First-principles data

Formula, Space group, System, Theory, Mean ε_trans [%]
InPtSi, P4/nmm, uniaxial strain ∥ [110]: -0.75%, r²SCAN, 0.300
SnZnTi6, P4/mmm, uniaxial strain ∥ [001]: -2%, r²SCAN, 0.824
TiHf3Se5Te3, P3m1, uniaxial strain ∥ [1-100]: +2.4%, r2SCAN+D3(BJ), -0.447
Au2Mg2Ba, I4/mmm, uniaxial strain ∥ [001]: -0.75%, r²SCAN, 0.257
Eu2O2Se, P-3m1, uniaxial strain ∥ [11-20]: +3%, GGA-PBEsol, -0.982
HgZn7Se7Te, P3m1, uniaxial strain ∥ [0001]: -1%, HSE, 0.254
PtSn3S7Te, R3m, uniaxial strain ∥ [0001]: +2%, HSE, -0.488
In5Co4Fe, P4/mmm, uniaxial strain ∥ [110]: +0.8%, GGA-PBEsol, -0.266